First-principles data

Within ωB97X-D3(BJ), the protonolysis reaction Rh(CH₂CHCH₂)(CO)₂(g) + HI(g) → RhI(CO)₂(g) + CH₃CHCH₂(g) is found to have a transition-state entropy at 298 K and 1 bar (relative to the separated reactants, singlet path, step 2 of 2) of -150.2 J/(mol K) and a zero-point contribution to the transition-state enthalpy (relative to the separated reactants, singlet path, step 2 of 2) of 9.1 kJ/mol.
Within scalar-relativistic PBE0, an isolated pair of neutral K and Ni atoms (lowest electronic state found, relative to the separate atoms) (remark: not checked against measurements) is found to have an interaction energy (0.5 Å apart) of 1012.1 eV, an interaction energy (0.6 Å apart) of 538.9 eV, an interaction energy (0.7 Å apart) of 293.3 eV, an interaction energy (0.8 Å apart) of 168.8 eV, an interaction energy (0.9 Å apart) of 102.2 eV and an interaction energy (1 Å apart) of 63.70 eV.
gaseous MoMe5 (name: pentamethylmolybdenum) was studied in ωB97M-V without VV10//ωB97X-D3(BJ), where its dipole moment equals 1.39 D.
A B-on-O substitution (B_O) in α-tin monoxide (P4/nmm) was studied in r2SCAN+rVV10 (remark: this charge state isn't settled), where its local moment on the B atom (charge +2, in its PAW sphere) equals 0.10 μB.
Within r2SCAN-D4/SMD//B3LYP-D4, the aqueous cleavage of the Si-N bond of Si(OH)3-NHBH2 (a cluster model of SiBN) by water (helped by H3PO4) (3 further explicit waters, etchant at 1 mol/L, direct path with no adduct) (remark: this method missed its lab check) is found to have a Gibbs energy of the reactant complex relative to the separated reactants (25 °C) of 14.6 kJ/mol, a Gibbs energy of the transition state relative to the separated reactants (Si-O forms and Si-N breaks, 25 °C) of 91.7 kJ/mol and a Gibbs energy of the product complex relative to the separated reactants (25 °C) of -22.9 kJ/mol.
An In atom (with a share of the trapped electrons; neighbours O at 2.10, 2.11, 2.48 and 2.49 Å; H at 1.95 Å; nearest metal In at 2.77 Å; 1.43 Å from the defect) at an O vacancy holding one H (charge -1; as H on metal; the missing O was bonded to 2 In and 1 Ga; nearest metals In at 1.4 Å, In at 2.1 Å, Ga at 2.7 Å, Ga at 3.2 Å and Zn at 3.2 Å) in low-density a-InGaZnO₄ model with ρ = 5.53 g·cm⁻³ was studied in HSE06 ΔSCF on r2SCAN geometries (remark: not checked against measurements; a learned potential made the glass; it may ionize in a larger cell; metals trap two of the electrons, and in HSE06 such forms are almost never as stable as charge +1; without the cell's charged background, about 0.2 eV higher per unit of positive charge), where its core-level In 3d binding-energy shift (relative to its element's mean in the defect-free film) equals -0.56 eV.
wurtzite GaN with Mg on 4.17% of the cation sites and Ge on 4.17% of the cation sites (stress-free, one quasi-random Ga44Mg2Ge2N48 cell, single domain) was studied in r2SCAN+rVV10, where its clamped-ion piezoelectric constant e33 equals -0.84 C/m², its internal-strain part of the piezoelectric constant e33 equals 1.65 C/m² and its clamped-ion elastic constant C33 equals 459 GPa.
A surface Si atom (bonded to 3 Si, and to Ta of the adsorbate; 0.2 Å below the adsorbate-free surface's top heavy atom) beside reacted Ta(NMe2)5 (split into C6H18N3Ta (on Si) and 2 × C2H6N (on Si)) on pristine p(2×2)-reconstructed Si(100) with buckled dimers (areal coverage of 0.85 per square nanometer) was studied in r2SCAN ΔSCF on r2SCAN+rVV10 geometries (remark: its lab check passed, but had no case like this; other products may be lower), where its core-level Si 2p3/2 binding energy (from the vacuum level of the adsorbate-free surface, calibrated to one measured line) equals 104.27 eV, its core-level Si 2p3/2 binding-energy shift (relative to the substrate's own line) equals 0.03 eV, its initial-state part of the Si 2p3/2 shift (relative to the substrate's own line) equals 0.05 eV and its final-state (screening) part of the Si 2p3/2 shift (relative to the substrate's own line) equals -0.02 eV.